Calculated properties

half-Heusler NiHfSi, biaxially strained by -3% in the (001) plane
functional: PBE0
calculated direct gap Eg,dir: 2.020 eV